{"formula": "bare W(110) surface", "case": "surface W atom (bonded to 10 W, and to S of the adsorbate; level with the adsorbate-free surface's top heavy atom; one of 3 alike) beside reacted SOCl2 (split into S (on W), O (on W) and 2 × Cl (on W)), adsorbed at an areal density of 0.88/nm²", "xc": "PBEsol ΔSCF on r²SCAN+rVV10 geometries", "remark": "its lab check passed, but had no case like this; other products may be lower", "W 4f7/2 BE (vs. EF, one-point calibration to experiment) [eV]": 31.26, "XPS chemical shift of W 4f7/2 from the substrate component [eV]": -0.13}